With optB88-vdW//rev-vdW-DF2, we obtain for the reaction Ti(N(CH3)2)(Cp)* → Ti(N(CH3)2)* + (Cp)* on N/Ti-terminated TiN(100) (remark: the same calculation in rev-vdW-DF2 missed its lab check) an activation barrier from the adsorbed reactant of 2.54 eV.
With rev-vdW-DF2, we obtain for BH3* → BH2* + H* on Mo(110) precovered with 23.2 B/nm² (1.12 nm² cell) (remark: this method missed its lab check on clean surfaces' barriers) an activation barrier from the adsorbed reactant of 0.11 eV, an energy of the transition state relative to the gas-phase reactant of -1.89 eV and an energy of the transition state less that on the clean surface, both relative to the gas of 0.68 eV.
Calculations on cyclo[C(CH2CH3)(O)CHCHCHCH]* → CH3CH2C(O)CHCHCHCH* on Rh(111) with RPBE//rev-vdW-DF2 yield an activation barrier from the adsorbed reactant of 0.66 eV.
With optB88-vdW//rev-vdW-DF2, we obtain for HCOOH* dissociation to HCOO* + H* on CO/Ru(0001) with 9.8 CO species/nm² (1.02 nm² cell) (remark: the same calculation in rev-vdW-DF2 missed its lab check on clean surfaces' barriers) an activation barrier from the adsorbed reactant of 0.85 eV, a reverse activation barrier from the separately adsorbed products of 1.23 eV and an energy of the transition state less that on the clean surface, both relative to the gas of 0.11 eV.
With RPBE//rev-vdW-DF2, we obtain for the carbon-depositing step CC(O)O* → CO2* + C* on the (111) face of iridium an activation barrier from the adsorbed reactant of 0.56 eV.
Calculations on the IrSi(011) surface reaction cyclo[CH2CH2CH2CH2CH2CH2CHCH]* → cyclo[CH2CH2CH2CHCH2CH2CHCH]* + H* (silicon termination, unit cell with b < a < c) with r²SCAN+rVV10//rev-vdW-DF2 (remark: the same calculation in rev-vdW-DF2 missed its lab check) yield an activation barrier from the adsorbed reactant of 1.79 eV and an energy of the transition state relative to the gas-phase reactant of 0.08 eV.
With r²SCAN+rVV10//rev-vdW-DF2, we obtain for the formation of surface-bound cyclopentadiene (C5H6) and H from adsorbed cyclo[CH2CH2CHCHCH] on the Si termination of NbSi2(10-12) (remark: the same calculation in rev-vdW-DF2 missed its lab check; the surface itself rearranges; the barrier may be far too high, as the path may not begin at the reactant's lowest pose) an activation barrier from the adsorbed reactant of 1.40 eV.
With optB88-vdW//rev-vdW-DF2, we obtain for the reaction Ta(CH3)Cl4* → TaCl4* + CH3* on Al-terminated Al3Ta(110) (remark: the same calculation in rev-vdW-DF2 missed its lab check) an activation barrier from the adsorbed reactant of 0.39 eV.